Within the study of a molecule's splitting in DFT (r2SCAN, on a path from the gas that only a learned potential relaxed), a (013)-oriented V5GaC2 surface (No. 71) (remark: on (013)) is found to have an activation barrier Ea for dissociative adsorption of H2(g) calculated with the r2SCAN functional of 0 eV.
Within r2SCAN, a (10-10)-oriented MAX-phase Zr2InN surface (remark: on (10−10)) is found to have an activation barrier Ea for dissociative adsorption of H2(g) calculated with the r2SCAN functional of 0 eV.
Within r2SCAN, a (031)-oriented YPdGe surface (No. 44) (remark: on the Y3Pd2Ge side of (031), nearest to Pd) is found to have an activation barrier Ea for dissociative adsorption of H2(g) calculated with the r2SCAN functional of 0.03 eV.
a (110)-oriented Heusler Co2HfGa surface was studied in r2SCAN (remark: on (110), with the saddle 0.08 eV below the gas), where its activation barrier Ea for dissociative adsorption of H2(g) calculated with the r2SCAN functional equals 0 eV.
Within r2SCAN, the (112) surface of D022 TaAl3 (I4/mmm) (remark: on (112), with the saddle 0.82 eV below the gas) is found to have an activation barrier Ea for dissociative adsorption of H2(g) calculated with the r2SCAN functional of 0 eV.
Within r2SCAN, a (100)-oriented Ti3InO surface (No. 221) (remark: on the Ti2O side of (100), with the saddle 0.25 eV below the gas) is found to have an activation barrier Ea for dissociative adsorption of H2(g) calculated with the r2SCAN functional of 0 eV.
a (100)-oriented KPrCdTe3 surface (No. 63) was studied in r2SCAN (remark: on (100), nearest to Cd and Te), where its activation barrier Ea for dissociative adsorption of H2(g) calculated with the r2SCAN functional equals 1.16 eV, its energy barrier for H2 dissociation from the molecularly adsorbed state (r²SCAN) equals 1.30 eV, its r2SCAN TS energy for H2 dissociation relative to the gas-phase molecule and clean surface equals 1.16 eV and its r2SCAN dissociative adsorption energy of H2 (adjacent fragments) equals 0.93 eV.
a (01-12)-oriented HfTi2N3 surface (No. 164) was studied in r2SCAN (remark: on (01−12), next to Hf), where its activation barrier Ea for dissociative adsorption of H2(g) calculated with the r2SCAN functional equals 0.289 eV, its energy barrier for H2 dissociation from the molecularly adsorbed state (r²SCAN) equals 0.41 eV, its r2SCAN TS energy for H2 dissociation relative to the gas-phase molecule and clean surface equals 0.29 eV and its r2SCAN dissociative adsorption energy of H2 (adjacent fragments) equals -0.80 eV.
a (110)-oriented InGaSb2 surface (No. 122) was studied in r2SCAN (remark: on (110), next to In and Sb), where its activation barrier Ea for dissociative adsorption of H2(g) calculated with the r2SCAN functional equals 1.042 eV, its r2SCAN TS energy for H2 dissociation relative to the gas-phase molecule and clean surface equals 1.04 eV and its r2SCAN dissociative adsorption energy of H2 (adjacent fragments) equals 0.32 eV.
The (0001) surface of Nb3AlC2 (P63/mmc) was studied in r2SCAN (remark: on the Nb side of (0001), with the saddle 0.60 eV below the gas), where its activation barrier Ea for dissociative adsorption of H2(g) calculated with the r2SCAN functional equals 0 eV.
a (103)-oriented Sc3SiSe2 surface (No. 71) was studied in r2SCAN (remark: on (103), next to Sc and Si), where its activation barrier Ea for dissociative adsorption of H2(g) calculated with the r2SCAN functional equals 0.351 eV, its energy barrier for H2 dissociation from the molecularly adsorbed state (r²SCAN) equals 0.59 eV, its r2SCAN TS energy for H2 dissociation relative to the gas-phase molecule and clean surface equals 0.35 eV and its r2SCAN dissociative adsorption energy of H2 (adjacent fragments) equals 0.35 eV.
a (0001)-oriented bismuth sulphide surface (No. 166) was studied in r2SCAN (remark: on (0001), next to Bi and S), where its activation barrier Ea for dissociative adsorption of H2(g) calculated with the r2SCAN functional equals 1.674 eV, its r2SCAN TS energy for H2 dissociation relative to the gas-phase molecule and clean surface equals 1.67 eV and its r2SCAN dissociative adsorption energy of H2 (adjacent fragments) equals 1.22 eV.
a (110)-oriented PdGa6 surface (No. 63) was studied in r2SCAN (remark: on (110), next to Ga), where its activation barrier Ea for dissociative adsorption of H2(g) calculated with the r2SCAN functional equals 0.863 eV, its r2SCAN dissociative adsorption energy of H2 (adjacent fragments) equals 0.47 eV and its r2SCAN TS energy for H2 dissociation relative to the gas-phase molecule and clean surface equals 0.86 eV.
Within r2SCAN, the (100) surface of rock-salt BaO (Fm-3m) (remark: on (100), next to Ba and O) is found to have an activation barrier Ea for dissociative adsorption of H2(g) calculated with the r2SCAN functional of 0.051 eV, an energy barrier for H2 dissociation from the molecularly adsorbed state (r²SCAN) of 0.14 eV, a r2SCAN TS energy for H2 dissociation relative to the gas-phase molecule and clean surface of 0.05 eV and a r2SCAN dissociative adsorption energy of H2 (adjacent fragments) of -0.03 eV.
Within r2SCAN, a (110)-oriented rubidium thulium double tungstate surface (No. 15) (remark: on (110), next to O and W) is found to have an activation barrier Ea for dissociative adsorption of H2(g) calculated with the r2SCAN functional of 1.065 eV, an energy barrier for H2 dissociation from the molecularly adsorbed state (r²SCAN) of 1.17 eV and a r2SCAN TS energy for H2 dissociation relative to the gas-phase molecule and clean surface of 1.07 eV.
a (130)-oriented post-perovskite calcium iridate surface was studied in r2SCAN (remark: on (130), with the saddle 0.40 eV below the gas), where its activation barrier Ea for dissociative adsorption of H2(g) calculated with the r2SCAN functional equals 0 eV.
The (201) surface of Mg2Ag5Al (Pbam) was studied in r2SCAN (remark: on (201), next to Ag), where its activation barrier Ea for dissociative adsorption of H2(g) calculated with the r2SCAN functional equals 1.028 eV and its r2SCAN TS energy for H2 dissociation relative to the gas-phase molecule and clean surface equals 1.03 eV.
Within r2SCAN, a (201)-oriented Bi4SeS5 surface (No. 12) (remark: on (201), next to Bi and S) is found to have an activation barrier Ea for dissociative adsorption of H2(g) calculated with the r2SCAN functional of 0.72 eV, an energy barrier for H2 dissociation from the molecularly adsorbed state (r²SCAN) of 0.79 eV, a r2SCAN TS energy for H2 dissociation relative to the gas-phase molecule and clean surface of 0.72 eV and a r2SCAN dissociative adsorption energy of H2 (adjacent fragments) of -0.02 eV.
Within the study of a molecule's splitting in DFT (r2SCAN, on a path from the gas that only a learned potential relaxed), the (100) surface of Y3GaO (Pnma) (remark: on (100)) is found to have an activation barrier Ea for dissociative adsorption of H2(g) calculated with the r2SCAN functional of 0 eV.
Within r2SCAN, a (10-10)-oriented SrMg5 surface (No. 191) (remark: on the SrMg side of (10−10), next to Sr) is found to have an activation barrier Ea for dissociative adsorption of H2(g) calculated with the r2SCAN functional of 0.279 eV and a r2SCAN TS energy for H2 dissociation relative to the gas-phase molecule and clean surface of 0.28 eV.
a (10-13)-oriented Zr2TaB6 surface (No. 191) was studied in r2SCAN (remark: on (10−13), with the saddle 0.04 eV below the gas), where its activation barrier Ea for dissociative adsorption of H2(g) calculated with the r2SCAN functional equals 0 eV.
Within r2SCAN, a (100)-oriented KSbO3-type Bi3Ir3O11 surface (remark: on (100), with the saddle 0.48 eV below the gas) is found to have an activation barrier Ea for dissociative adsorption of H2(g) calculated with the r2SCAN functional of 0 eV.
a (010)-oriented ScMg2Ni surface (No. 63) was studied in the study of a molecule's splitting in DFT (r2SCAN, on a path from the gas that only a learned potential relaxed) (remark: on (010)), where its activation barrier Ea for dissociative adsorption of H2(g) calculated with the r2SCAN functional equals 0 eV.
a (010)-oriented CuGe2As3 surface (No. 9) was studied in r2SCAN (remark: on (010), next to As and Ge), where its activation barrier Ea for dissociative adsorption of H2(g) calculated with the r2SCAN functional equals 0.545 eV, its r2SCAN TS energy for H2 dissociation relative to the gas-phase molecule and clean surface equals 0.55 eV and its r2SCAN dissociative adsorption energy of H2 (adjacent fragments) equals -0.81 eV.
Within r2SCAN, a (0001)-oriented ZrGa2Al2C4 surface (No. 164) (remark: on the Ga side of (0001), next to C and Ga) is found to have an activation barrier Ea for dissociative adsorption of H2(g) calculated with the r2SCAN functional of 1.159 eV, a r2SCAN dissociative adsorption energy of H2 (adjacent fragments) of 0.34 eV and a r2SCAN TS energy for H2 dissociation relative to the gas-phase molecule and clean surface of 1.16 eV.
Within r2SCAN, a (100)-oriented IrHgIn3 surface (No. 221) (remark: on the IrIn2 side of (100), nearest to Ir) is found to have an activation barrier Ea for dissociative adsorption of H2(g) calculated with the r2SCAN functional of 0.03 eV and a r2SCAN TS energy for H2 dissociation relative to the gas-phase molecule and clean surface of 0.03 eV.
Within r2SCAN, a (100)-oriented rock salt manganese mononitride surface (No. 225) (remark: on (100), next to Mn and N) is found to have an activation barrier Ea for dissociative adsorption of H2(g) calculated with the r2SCAN functional of 1.109 eV, a r2SCAN dissociative adsorption energy of H2 (adjacent fragments) of 0.53 eV and a r2SCAN TS energy for H2 dissociation relative to the gas-phase molecule and clean surface of 1.11 eV.
a (01-12)-oriented Zr8O2N3 surface (No. 166) was studied in r2SCAN (remark: on the Zr2N side of (01−12), with the saddle 0.09 eV below the gas), where its activation barrier Ea for dissociative adsorption of H2(g) calculated with the r2SCAN functional equals 0 eV.
Within r2SCAN, a (0001)-oriented InZr3N2 surface (No. 194) (remark: on the Zr side of (0001), nearest to Zr) is found to have an activation barrier Ea for dissociative adsorption of H2(g) calculated with the r2SCAN functional of 0.094 eV.
The (100) surface of Mn4N3 (I4/mmm) was studied in r2SCAN (remark: on (100), next to Mn), where its activation barrier Ea for dissociative adsorption of H2(g) calculated with the r2SCAN functional equals 0.535 eV and its r2SCAN dissociative adsorption energy of H2 (adjacent fragments) equals -0.04 eV.
Within r2SCAN, the (100) surface of zinc-blende CdS (F-43m) (remark: on (100), next to Cd and S) is found to have an activation barrier Ea for dissociative adsorption of H2(g) calculated with the r2SCAN functional of 0.968 eV, a r2SCAN TS energy for H2 dissociation relative to the gas-phase molecule and clean surface of 0.97 eV and a r2SCAN dissociative adsorption energy of H2 (adjacent fragments) of 0.36 eV.
The (100) surface of ZrRu3C (Pm-3m) was studied in r2SCAN (remark: on the Ru2C side of (100), with the saddle 0.08 eV below the gas), where its activation barrier Ea for dissociative adsorption of H2(g) calculated with the r2SCAN functional equals 0 eV.